Calculated properties

the aqueous equilibrium [Si(C6H5O2)2(OH)2] ⇌ [Si(C6H4O2)2(OH)]⁻ + H2O + H⁺ (ligand, in any protonation state: catecholate) was studied in r²SCAN-D4/SMD//B3LYP-D4 with no outer waters and a literature proton hydration energy (remark: the same calculation in ωB97M-V/SMD missed its lab check; the method's mean absolute error on like measurements is 4.0 log units), where its −log Ka at 25 °C equals -2.9.

Within r²SCAN-D4/SMD//B3LYP-D4 with no outer waters and a literature proton hydration energy, the ionization equilibrium [VO₂(C₂H₄O₂)(H₂O)₃]⁺ ⇌ H⁺ + [VO(C₂H₃O₂)(OH)₂(H₂O)] + H₂O in aqueous media (ligand, in any protonation state: acetate) (remark: the same calculation in ωB97M-V/SMD missed its lab check; the method's mean absolute error on like measurements is 4.0 log units) is found to have a −log Ka at 25 °C of -7.2.

Within ωB97M-V/SMD//B3LYP-D4 with 12 explicit outer waters, the aqueous equilibrium [Ga(C2H3O2)(H2O)5]²⁺ ⇌ [Ga(C2H3O2)(OH)(H2O)4]⁺ + H⁺ (ligand, in any protonation state: acetate) (remark: this method missed its lab check; the method's mean absolute error on like measurements is 1.6 log units; a structure keeps a stray imaginary mode) is found to have a −log Ka at 25 °C of 4.4 and a standard molar Gibbs energy of reaction at 25 °C of 25.2 kJ/mol.

Within r²SCAN-D4/SMD//B3LYP-D4 with 12 explicit outer waters, the reaction [MoO₃(C₂H₄NO₂)(H₂O)]⁻(aq) ⇌ [MoO₃(C₂H₄NO₂)(OH)]²⁻(aq) + H⁺(aq) (ligand, in any protonation state: glycinate) (remark: the same calculation in ωB97M-V/SMD missed its lab check; the method's mean absolute error on like measurements is 2.6 log units) is found to have a −log Ka at 25 °C of 11.6.

the formation of neutral [Ni(SO₄)(H₂O)₅] and H⁺ from the [Ni(HSO₄)(H₂O)₅]⁺ cation in water (ligand, in any protonation state: sulfate) was studied in r²SCAN-D4/SMD//B3LYP-D4 with 12 explicit outer waters (remark: the same calculation in ωB97M-V/SMD missed its lab check; the method's mean absolute error on like measurements is 2.6 log units), where its −log Ka at 25 °C equals -3.1.

Within LC-ωPBE-D3(BJ)/SMD//B3LYP-D4 with no outer waters and a literature proton hydration energy, [Ru(NO₃)(H₂O)₅]2+ = [Ru(NO₃)(OH)(H₂O)₄]+ + H+ (aqueous) (ligand, in any protonation state: nitrate) (remark: the same calculation in ωB97M-V/SMD missed its lab check; the method's mean absolute error on like measurements is 4.1 log units; a structure keeps a stray imaginary mode) is found to have a −log Ka at 25 °C of -1.5.

Within ωB97M-V/C-PCM//B3LYP-D4 with no outer waters and a literature proton hydration energy, [Ru(C₃H₄N₂)(H₂O)₅]3+ = [Ru(C₃H₄N₂)(OH)(H₂O)₄]2+ + H+ (aqueous) (ligand, in any protonation state: imidazole) (remark: the same calculation in ωB97M-V/SMD missed its lab check) is found to have a −log Ka at 25 °C of -12.5.

the reaction [Ti(C₆H₅O₇)(OH)(H₂O)₂](aq) ⇌ [Ti(C₆H₅O₇)(OH)₂(H₂O)]⁻(aq) + H⁺(aq) (ligand, in any protonation state: citrate) was studied in LC-ωPBE-D3(BJ)/SMD//B3LYP-D4 with no outer waters and a literature proton hydration energy (remark: the same calculation in ωB97M-V/SMD missed its lab check; the method's mean absolute error on like measurements is 4.1 log units), where its −log Ka at 25 °C equals 1.9.

H⁺ release on reaction of aqueous [GeCl₃(OH)₂]⁻ with H₂O to form [GeCl₃(OH)₃]²⁻ was studied in ωB97M-V/SMD//B3LYP-D4 with no outer waters and a literature proton hydration energy (remark: this method missed its lab check; the method's mean absolute error on like measurements is 4.1 log units), where its −log Ka at 25 °C equals 11.1 and its standard molar Gibbs energy of reaction at 25 °C equals 63.6 kJ/mol.

Within r²SCAN-D4/SMD//B3LYP-D4 with 12 explicit outer waters, [In(C₃H₄N₂)(H₂O)₅]3+ = [In(C₃H₄N₂)(OH)(H₂O)₄]2+ + H+ (aqueous) (ligand, in any protonation state: imidazole) (remark: the same calculation in ωB97M-V/SMD missed its lab check; the method's mean absolute error on like measurements is 2.6 log units) is found to have a −log Ka at 25 °C of 3.4.

Within ωB97M-V/SMD//B3LYP-D4 with 12 explicit outer waters plus a DLPNO-CCSD(T) correction found without them, the formation of neutral [Zn(H₃SiO₄)(OH)(H₂O)₄] and H⁺ from the [Zn(H₃SiO₄)(H₂O)₅]⁺ cation in water (ligand, in any protonation state: silicate) (remark: the same calculation in ωB97M-V/SMD missed its lab check; the method's mean absolute error on like measurements is 1.9 log units) is found to have a −log Ka at 25 °C of 8.9.

Within DLPNO-CCSD(T)/CBS//B3LYP-D4 plus ωB97M-V/SMD solvation with no outer waters and a literature proton hydration energy, the aqueous equilibrium [Zn(C2H8N2)(H2O)4]²⁺ ⇌ [Zn(C2H8N2)(OH)(H2O)2]⁺ + H2O + H⁺ (ligand, in any protonation state: ethylenediamine) (remark: the same calculation in ωB97M-V/SMD missed its lab check; the method's mean absolute error on like measurements is 4.4 log units) is found to have a −log Ka at 25 °C of 7.0.